Simulation summary

Cd2ZnS3 (Imm2) / r2SCAN / hydrostatic piezoelectric strain constant: 0.2 pC/N / lowest eigenvalue of the piezoelectric strain tensor d_3jk (field along polar axis 3): -3.41 pC/N / largest shear component of the piezoelectric tensor dij: 8.6 pC/N / max. thickness-shear k²: 2.8 %
Gd3GaS6 (Cmc21) / HSE06, on the structure from r²SCAN / optical dielectric constant: 5.74
Fe4Ni15Ge (P4/mmm) / r2SCAN (remark: the magnetic order is undecided) / net magnetization: 1.11 Bohr magnetons per atom
Mg4MnTe4Se (I-4) / r²SCAN+rVV10 / density: 3.92 g cm⁻³ / energy above the convex hull of competing phases: 21 meV per atom / E_coh per atom: 3.35 eV per atom
powellite (calcium molybdate) / r2SCAN / calculated Kane energy EP of the lowest direct interband transition: 0.00 eV
Ge2AsS2 (C2/m) / vdW-DF-cx / net magnetization: 0.00 Bohr magnetons per atom
GaPSe2S2 (P222) / r2SCAN / density: 3.04 g cm⁻³ / energy above the convex hull of competing phases: 37 meV per atom / E_coh per atom: 3.27 eV per atom
CuInSeS (I212121), temperature: 300 / Boltzmann equation in PET-MAD, on a structure that the potential relaxed and DFT didn't / average phonon thermal conductivity at 300 K from Boltzmann transport with an ML potential: 5.21 W/(m K) / lattice thermal conductivity along the most conductive direction at 300 K from the Boltzmann transport equation with a machine-learned potential: 5.24 W/(m K) / Boltzmann-transport lattice thermal conductivity κl along the poorest-conducting direction at 300 K from a machine-learned force field: 5.13 W/(m K) / lattice thermal conductivity anisotropy ratio κ_max/κ_min at 300 K (BTE, machine-learned potential): 1.02 / average isotopically pure lattice thermal conductivity at 300 K (BTE, machine-learning potential): 5.23 W/(m K) / average phonon linewidth-to-frequency ratio at 300 K from the Boltzmann transport equation with a machine-learned interatomic potential: 3.33 %
cubic perovskite AgMgF3 (Pm-3m) / HSE06 / calculated minimum direct band gap: 4.95 eV
matsubaraite (Sr4Ti5Si4O22) (C2/m) / r2SCAN / r2SCAN phonon thermal conductivity in the a direction at 300 K from Boltzmann transport theory: 3.11 W/(m K) / lattice thermal conductivity along the b axis at 300 K (BTE, r2SCAN): 5.53 W/(m K) / lattice thermal conductivity along [001] at 300 K obtained by solving the BTE with r2SCAN force constants: 3.30 W/(m K) / mean free path above which phonons carry half of the heat at 300 K (Boltzmann transport, r²SCAN): 24.4 nm / r2SCAN-BTE orientationally averaged lattice thermal conductivity at 300 K in the isotopically pure limit: 4.04 W/(m K) / 4-phonon to total scattering rate ratio for heat-carrying modes (phonon BTE, r2SCAN, 300 K): 10.6 %
Hf3N (R-3c) / r²SCAN, from the Fermi surface / average plasma frequency: 2.98 eV
NiIr3 (I4/mmm) / G₀W₀@r²SCAN / G0W0 electron lifetime at 2 eV: 4.1 fs / G0W0 electron inelastic scattering length at 2 eV: 3.3 nm / G0W0 electron inelastic scattering length at 5 eV: 1.9 nm / inelastic lifetime τ of 2 eV holes in the G0W0 approximation: 2.8 fs / G0W0 hole inelastic mean free path at 2 eV: 1.1 nm